[LDA (VWN)] Fe2CoNiPd4P4 in I-42m (remark: doubtful: it includes the strain energy of another functional's geometry): FeCoPd2P2–FeNiPd2P2 mixing energy (P-4m2 endmembers as reference) = -8.358 meV atom⁻¹